Calculated properties

Q: What does PBEsol on HSE06 geometries give for interstitial N in zinc-blende GaAs (space group F-43m) (charge 0, spin 1/2, about C2v symmetry, nucleus: As with 1 N at 1.78 Å and 2 Ga at 2.41 Å, with the most spin)?
A: The eQV_zz/h at the ⁷⁵As nucleus is -82.2 MHz and the Voronoi spin population of the atom is 0.566 electrons.